The reaction C2H2(g) → C2H2* (addition to dangling bonds; one C atom bonds to each site) at the two atoms of one dimer (bare C and bare C) on diamond(001)-2×1, otherwise covered with H (1.01 nm² simulation cell) was studied in r2SCAN+rVV10, where its smaller of the two new C–C bond distances in the product structure equals 1.52 angstrom and its newly formed C–C bond length in the product (longer of two) equals 1.52 angstrom.